At the r²SCAN+U level, MnBaF$_6$ in R$\bar{3}$m shows a ratio of bulk modulus to shear modulus of 2.20, a compressional wave velocity of 4.55 km s⁻¹, a transverse acoustic velocity of 2.42 km s⁻¹, a mean acoustic wave velocity of 2.71 km s⁻¹, a T$_D$ of 336 K and a lower limit of lattice thermal conductivity of 0.91 W/m-K.
According to r²SCAN+rVV10, Cs2Ag2Cl5 in P4/mmm has a daylight transmission at 10 nm thickness of 93 %, a hyperbolic spectral bandwidth Δ(ħω) of 1.09 eV and an average interband ε₂ between 800 and 2500 nm of 1.7.